First-principles data

Task: estimate the DFT-LDA result for a (111)-oriented surface of Al3Rh (space group Pm-3m, no. 221) (t_film = 17.7 Å) (remark: doubtful: it includes the strain energy of another functional's geometry).
Answer: γ_surf 0.85 J m⁻²

Q: What does PET-OMAD-S+D3(BJ) (machine-learned potential) give for the (11-20) surface of InGaSb2 (space group P3m1) (6.8 Å film)?
A: The γ_surf is 0.65 J m⁻².

Task: estimate the DFT (PBE) result for a (110)-oriented surface of B2 RuSc (t_film = 11.2 Å) (remark: doubtful: it includes the strain energy of another functional's geometry).
Answer: γ_surf 1.76 J m⁻²

Q: What does r2SCAN meta-GGA give for a (11-20)-oriented surface of diyttrium carbide electride (space group R-3m, no. 166) (t_film = 9.0 Å) (remark: doubtful: it includes the strain energy of another functional's geometry)?
A: The γ_surf is 1.45 J m⁻².

Task: estimate the DFT (PBE) result for a (11-20)-oriented surface of PtSeTe (space group P3m1, no. 156) (t_film = 5.9 Å).
Answer: γ_surf 0.67 J m⁻²

Q: What does DFT (PBEsol) give for a (001)-oriented surface of rock-salt scandium monoselenide (t_film = 13.5 Å)?
A: The γ_surf is 0.46 J m⁻².

Q: What does DFT (PBE) give for the (11-20) surface of Ti2AlC MAX phase (space group P63/mmc) (6.1 Å film)?
A: The γ_surf is 2.39 J m⁻².

Q: What does RPBE give for the (010) surface of PbZnS2 (space group Cm) (7.6 Å film) (remark: doubtful: it includes the strain energy of another functional's geometry)?
A: The γ_surf is -0.20 J m⁻².

Q: What does MACE-MPA-0 (machine-learned potential) give for a (001)-oriented surface of monoclinic hafnia (t_film = 7.9 Å)?
A: The γ_surf is 1.11 J m⁻².

Q: What does DFT (PBE) give for a (010)-oriented surface of titanium monosilicide (TiSi) (space group Cmmm, no. 65) (t_film = 4.1 Å) (remark: doubtful: it includes the strain energy of another functional's geometry)?
A: The γ_surf is 1.11 J m⁻².

Q: What does DFT (PBE) give for a (100)-oriented surface of ordered Sn0.5Ge0.5O2 (space group P-42_1m, no. 113) (t_film = 4.6 Å) (remark: doubtful: it includes the strain energy of another functional's geometry)?
A: The γ_surf is 0.69 J m⁻².

Q: What does MACE-MPA-0 (machine-learned potential) give for a (100)-oriented surface of Cu2SrSb2 (space group P4/nmm, no. 129) (t_film = 9.2 Å)?
A: The γ_surf is 0.52 J m⁻².

Task: estimate the PBE+D3(BJ) result for a (100)-oriented surface of HgCd2SSe2 (space group Imm2, no. 44) (t_film = 6.4 Å) (remark: doubtful: it includes the strain energy of another functional's geometry).
Answer: γ_surf 0.46 J m⁻²

Q: What does r2SCAN meta-GGA give for a (010)-oriented surface of Zn2MgSe3 (space group Imm2, no. 44) (t_film = 6.1 Å)?
A: The γ_surf is 0.45 J m⁻².

Task: estimate the PET-OMat-S (machine-learned potential) result for a (100)-oriented surface of Ni2Pd (space group Immm, no. 71) (t_film = 5.3 Å).
Answer: γ_surf 1.99 J m⁻²

Task: estimate the PET-OMat-S (machine-learned potential) result for a (10-10)-oriented surface of NbTa2N3 (space group P-62m, no. 189) (t_film = 9.0 Å).
Answer: γ_surf 2.81 J m⁻²

Measurements on Zr (α (hcp), P63/mmc) find a mean surface energy of 1.9 J/m².
Q: What does WC give for a (0001)-oriented surface of hexagonal close-packed zirconium (t_film = 7.7 Å) (remark: doubtful: it includes the strain energy of another functional's geometry)?
A: The γ_surf is 1.75 J m⁻².

Q: What does MACE-MPA-0 (machine-learned potential) give for a (100)-oriented surface of indium(III) oxide (In2O3) (space group C2/m, no. 12) (t_film = 19.3 Å)?
A: The γ_surf is 0.51 J m⁻².

Task: estimate the MACE-MPA-0 (machine-learned potential) result for the (001) surface of WMo (space group P21/m) (15.6 Å film).
Answer: γ_surf 3.20 J m⁻²

Q: What does DFT-LDA give for a (110)-oriented surface of Al2NiRh (space group P4/mmm, no. 123) (t_film = 6.3 Å) (remark: doubtful: it includes the strain energy of another functional's geometry)?
A: The γ_surf is 2.01 J m⁻².

Q: What does DFT (PBE) give for the (11-20) surface of TiTaC2 (space group R-3m) (6.2 Å film) (remark: doubtful: it includes the strain energy of another functional's geometry)?
A: The γ_surf is 3.63 J m⁻².

Task: estimate the DFT-LDA result for a (100)-oriented surface of Co2W2BAs (space group Pmn2_1, no. 31) (t_film = 5.1 Å) (remark: doubtful: it includes the strain energy of another functional's geometry).
Answer: γ_surf 3.20 J m⁻²

Q: What does DFT (PBE) give for a (11-20)-oriented surface of NiFeMn (space group P3m1, no. 156) (t_film = 6.1 Å) (remark: doubtful: it includes the strain energy of another functional's geometry)?
A: The γ_surf is 2.82 J m⁻².

Q: What does MS2 give for a (11-20)-oriented surface of Ga3NAs2 (space group P3m1, no. 156) (t_film = 3.7 Å) (remark: doubtful: it includes the strain energy of another functional's geometry)?
A: The γ_surf is 0.31 J m⁻².

Q: What does PET-OMat-S (machine-learned potential) give for a (100)-oriented surface of HfBaTe3 (space group Pnma, no. 62) (t_film = 8.0 Å)?
A: The γ_surf is 0.26 J m⁻².

In the lab, ZrO2 (tetragonal, P42/nmc) shows a mean surface energy of 0.9 J/m² (powder, nanostructure, surface enthalpy, nanocrystalline, area from XRD crystallite size, oxide melt solution calorimetry).
Task: estimate the DFT (PBE) result for a (101)-oriented surface of t-zirconium dioxide (t_film = 8.8 Å) (remark: doubtful: it includes the strain energy of another functional's geometry).
Answer: γ_surf 0.92 J m⁻²

Task: estimate the DFT (PBE) result for a (11-20)-oriented surface of alpha-lithium gallium oxide (t_film = 8.7 Å) (remark: doubtful: it includes the strain energy of another functional's geometry).
Answer: γ_surf 1.47 J m⁻²

Q: What does DFT (PBEsol) give for the (100) surface of Ga2AlP3 (space group Imm2) (7.7 Å film)?
A: The γ_surf is 0.91 J m⁻².

Task: estimate the MACE-MPA-0 (machine-learned potential) result for the (010) surface of IrPd3 (space group P21/m) (7.7 Å film).
Answer: γ_surf 1.91 J m⁻²

Task: estimate the SevenNet-l3i5 (machine-learned potential) result for a (110)-oriented surface of B1 lanthanum monotelluride (t_film = 9.0 Å).
Answer: γ_surf 0.56 J m⁻²

Task: estimate the r2SCAN meta-GGA result for the (10-10) surface of Hf3Sb2S3 (space group P-62m) (6.2 Å film) (remark: doubtful: it includes the strain energy of another functional's geometry).
Answer: γ_surf 1.37 J m⁻²

Task: estimate the DFT (PBEsol) result for a (11-20)-oriented surface of manganese bismuth (MnBi) (space group P6_3/mmc, no. 194) (t_film = 4.1 Å) (remark: doubtful: it includes the strain energy of another functional's geometry).
Answer: γ_surf 0.85 J m⁻²